When Co_{i} in rhodium tungsten oxide Rh2WO6 (P42/mnm) is calculated with r²SCAN, the effective volume of one added cobalt atom is 12.1 Å3.

We ran r²SCAN on the strontium iron oxide Sr3Fe2O5 (Immm) and found that its shear elastic modulus is 61 GPa and its Young's modulus is 154 GPa.